Calculated properties

TiVO<sub>4</sub> (Pmn2<sub>1</sub>, No. 31) was studied in HSE06, where its high-frequency dielectric constant ε<sub>∞</sub> equals 5.39, its index of refraction equals 2.32, its refractive index anisotropy (Δn) equals 0.143, its optical reflectivity at photon energies below E<sub>g</sub> equals 0.158 and its high-frequency polarizability α<sub>∞</sub> equals 9.61 Å³ per formula unit.
Within HSE06, KNiAl<sub>2</sub>(PO<sub>4</sub>)<sub>3</sub>·2H<sub>2</sub>O (C2/c, No. 15) is found to have a high-frequency dielectric constant ε<sub>∞</sub> of 2.45, an index of refraction of 1.57, a refractive index anisotropy (Δn) of 0.025, an optical reflectivity at photon energies below E<sub>g</sub> of 0.049 and a high-frequency polarizability α<sub>∞</sub> of 21.2 Å³ per formula unit.
Within r2SCAN, ilmenite-type sodium bismuthate is found to have a high-frequency dielectric constant ε<sub>∞</sub> of 4.01, a lattice contribution to the static dielectric constant of 5.58, an index of refraction of 2.00, a refractive index anisotropy (Δn) of 0.368, an optical reflectivity at photon energies below E<sub>g</sub> of 0.112 and a high-frequency polarizability α<sub>∞</sub> of 8.56 Å³ per formula unit.
potassium lutetium double phosphate (K<sub>3</sub>Lu(PO<sub>4</sub>)<sub>2</sub>) (P2<sub>1</sub>/m, No. 11) was studied in r2SCAN, where its high-frequency dielectric constant ε<sub>∞</sub> equals 2.63, its lattice contribution to the static dielectric constant equals 5.41, its index of refraction equals 1.62, its refractive index anisotropy (Δn) equals 0.040, its optical reflectivity at photon energies below E<sub>g</sub> equals 0.056 and its high-frequency polarizability α<sub>∞</sub> equals 16.9 Å³ per formula unit.
Within r2SCAN and HSE06, AgMg2WO6 (P1) is found to have a high-frequency dielectric constant ε<sub>∞</sub> of 5.69, a lattice contribution to the static dielectric constant of 15.6, an index of refraction of 2.39, a refractive index anisotropy (Δn) of 0.615, an optical reflectivity at photon energies below E<sub>g</sub> of 0.168 and a high-frequency polarizability α<sub>∞</sub> of 16.6 Å³ per formula unit.
Experiment gives Al2SiO5 (P-1) a refractive index of 1.72 (kyanite, at 589 nm, mineral) and a size of the birefringence of 0.0165 (kyanite, single crystal, average value for the natural mineral). kyanite (Al2SiO5) (P-1) was studied in r2SCAN, where its high-frequency dielectric constant ε<sub>∞</sub> equals 2.92, its lattice contribution to the static dielectric constant equals 5.15, its index of refraction equals 1.71, its refractive index anisotropy (Δn) equals 0.014, its optical reflectivity at photon energies below E<sub>g</sub> equals 0.069 and its high-frequency polarizability α<sub>∞</sub> equals 6.85 Å³ per formula unit.
Within PBEsol+U, LiMnVF<sub>6</sub> (P4<sub>2</sub>nm, No. 102) is found to have a high-frequency dielectric constant ε<sub>∞</sub> of 2.51, a lattice contribution to the static dielectric constant of 5.48, an index of refraction of 1.58, a refractive index anisotropy (Δn) of 0.026, an optical reflectivity at photon energies below E<sub>g</sub> of 0.051 and a high-frequency polarizability α<sub>∞</sub> of 8.43 Å³ per formula unit.
Sr<sub>2</sub>LaTa<sub>3</sub>O<sub>11</sub> (Immm, No. 71) was studied in r2SCAN (remark: has imaginary modes), where its high-frequency dielectric constant ε<sub>∞</sub> equals 4.18, its index of refraction equals 2.04, its refractive index anisotropy (Δn) equals 0.096, its optical reflectivity at photon energies below E<sub>g</sub> equals 0.118, its high-frequency polarizability α<sub>∞</sub> equals 29.9 Å³ per formula unit and its highest LO frequency of the IR-active modes equals 845 cm-1.
Within r2SCAN and r2SCAN+rVV10, LiAl2(OH)6Cl (P63/mcm) is found to have a high-frequency dielectric constant ε<sub>∞</sub> of 2.37, a lattice contribution to the static dielectric constant of 4.37, an index of refraction of 1.54, a refractive index anisotropy (Δn) of 0.045, an optical reflectivity at photon energies below E<sub>g</sub> of 0.045 and a high-frequency polarizability α<sub>∞</sub> of 11.8 Å³ per formula unit.
RbY3F10 (Fm-3m) was studied in r2SCAN, where its high-frequency dielectric constant ε<sub>∞</sub> equals 2.38, its lattice contribution to the static dielectric constant equals 5.93, its index of refraction equals 1.54, its refractive index anisotropy (Δn) equals 0.000, its optical reflectivity at photon energies below E<sub>g</sub> equals 0.046 and its high-frequency polarizability α<sub>∞</sub> equals 14.6 Å³ per formula unit.
Within r2SCAN and r2SCAN+rVV10, Ag<sub>4</sub>TiTe<sub>4</sub> (I-42m, No. 121) is found to have a high-frequency dielectric constant ε<sub>∞</sub> of 9.52, a lattice contribution to the static dielectric constant of 1.18, an index of refraction of 3.08, a refractive index anisotropy (Δn) of 0.030, an optical reflectivity at photon energies below E<sub>g</sub> of 0.260 and a high-frequency polarizability α<sub>∞</sub> of 45.7 Å³ per formula unit.
CoGaF<sub>5</sub> (C2/c, No. 15) was studied in HSE06, where its high-frequency dielectric constant ε<sub>∞</sub> equals 2.23, its index of refraction equals 1.49, its refractive index anisotropy (Δn) equals 0.017, its optical reflectivity at photon energies below E<sub>g</sub> equals 0.039 and its high-frequency polarizability α<sub>∞</sub> equals 5.86 Å³ per formula unit.
Within r2SCAN and r2SCAN+rVV10, AgCd2GaSe2S2 (Cm) is found to have a high-frequency dielectric constant ε<sub>∞</sub> of 6.95, a lattice contribution to the static dielectric constant of 3.89, an index of refraction of 2.64, a refractive index anisotropy (Δn) of 0.101, an optical reflectivity at photon energies below E<sub>g</sub> of 0.202 and a high-frequency polarizability α<sub>∞</sub> of 31.3 Å³ per formula unit.
BaAl<sub>2</sub>Te<sub>2</sub>Se<sub>2</sub> (Cccm, No. 66) was studied in r2SCAN and r2SCAN+rVV10, where its high-frequency dielectric constant ε<sub>∞</sub> equals 5.45, its lattice contribution to the static dielectric constant equals 3.68, its index of refraction equals 2.33, its refractive index anisotropy (Δn) equals 0.271, its optical reflectivity at photon energies below E<sub>g</sub> equals 0.160 and its high-frequency polarizability α<sub>∞</sub> equals 32.1 Å³ per formula unit.
Within HSE06, Na3FeF6 (P21/c) is found to have a high-frequency dielectric constant ε<sub>∞</sub> of 2.01, an index of refraction of 1.42, a refractive index anisotropy (Δn) of 0.006, an optical reflectivity at photon energies below E<sub>g</sub> of 0.030 and a high-frequency polarizability α<sub>∞</sub> of 7.41 Å³ per formula unit.
Zn2InTaN4 (Pmn21) was studied in r2SCAN, where its high-frequency dielectric constant ε<sub>∞</sub> equals 6.15, its lattice contribution to the static dielectric constant equals 5.76, its index of refraction equals 2.48, its refractive index anisotropy (Δn) equals 0.098, its optical reflectivity at photon energies below E<sub>g</sub> equals 0.181 and its high-frequency polarizability α<sub>∞</sub> equals 16.0 Å³ per formula unit.